Simulation summary

formula	space group	case	theory	remark	result
monoclinic HfO2	P21/c	vacancy of Hf next to a vacancy of O, in its lowest form at each charge	DFT-HSE06	the supercell may bias an open shell's anisotropy; a doubtful electronic state; not checked against measurements	formation enthalpy change ΔH_f of the defect (q = -3, E_F = E_VBM) at -1.5% hydrostatic volumetric strain 149 meV; formation enthalpy change ΔH_f of the defect (q = -3, E_F = E_VBM) at +1.5% hydrostatic volumetric strain -110 meV; E_form(ε_biax = -2%) − E_form(ε_biax = 0), (001) plane, q = -3, E_F = E_V 282 meV; E_form(ε_biax = +2%) − E_form(ε_biax = 0), (001) plane, q = -3, E_F = E_V -330 meV; strain-induced shift in formation energy for charge state q = -3 with E_F at the valence band maximum, uniaxial stress along [100], ε = -1% 151 meV; strain-induced shift in formation energy for charge state q = -3 with E_F at the valence band maximum, uniaxial stress along [100], ε = +1% -159 meV
the gas-phase reaction MoOF4 + Si(NH2)4 → MoO(NHSi(NH2)3)F3 + HF	-	second reactant: a molecular model of an amino group; surface modeled: silicon nitride	ωB97M-V//ωB97X-D3(BJ)	-	Eckart tunnelling correction κ for the highest-energy TS at 100 °C 1.3; Eckart tunnelling correction κ for the highest-energy TS at 200 °C 1.2; Eckart tunnelling correction κ for the highest-energy TS at 300 °C 1.1; Eckart tunnelling correction κ for the highest-energy TS at 400 °C 1.1